AuBiCa (space group P6$_3$mc, no. 186) by r2SCAN+rVV10 -> magnetic moment per atom 0.00 μ_B/atom
AgGaMgTe$_3$ (space group C222$_1$, no. 20) by r2SCAN -> magnetic moment per atom 0.00 μ_B/atom
InS$_3$Y (space group Pnma, no. 62) by HSE06 -> magnetic moment per atom 0.00 μ_B/atom
CaMnO$_4$Sn (space group Pmc2$_1$, no. 26) by r2SCAN+U -> magnetic moment per atom 0.00 μ_B/atom
N$_4$ScTi$_3$ (space group Pm$\bar{3}$m, no. 221) by r2SCAN -> magnetic moment per atom 0.00 μ_B/atom
SbTb$_5$Te$_5$ (space group C2/m, no. 12) by r2SCAN+rVV10 (remark: 4f moments left out) -> magnetic moment per atom 0.00 μ_B/atom
GeSe$_3$Si (space group C2/m, no. 12) by r2SCAN+rVV10 -> magnetic moment per atom 0.00 μ_B/atom
AgGeSc (space group P$\bar{6}$2m, no. 189) by r2SCAN -> magnetic moment per atom 0.00 μ_B/atom